{"formula": "Y3HgN", "sg": "Pm-3m", "xc": "r2SCAN meta-GGA", "net magnetic moment μ [μ_B/atom]": 0.00}
{"formula": "Cs2CdTiTe4", "sg": "I-42m", "xc": "r2SCAN meta-GGA", "net magnetic moment μ [μ_B/atom]": 0.00}